DFT results

compound, symmetry, system, method, result, experiment
orthorhombic Ir2Ga2Al, Immm, -, DFT-r2SCAN, calculated band gap 0.00 eV, -
hexagonal CaF2, P-62m, -, r²SCAN+rVV10, ΔEf -4.26 eV per atom, "CaF2 (Fm-3m): formation enthalpy -1228 kJ/mol, or -4.2425 eV/atom (298 K)"
trigonal Y4Hf4N7, P-3m1, -, DFT-r2SCAN, shear elastic modulus 141 GPa; Young's modulus 343 GPa, -
HfCuSi, Pnma, (001) surface, DFT-r2SCAN, γ_surf 2.07 J m⁻², -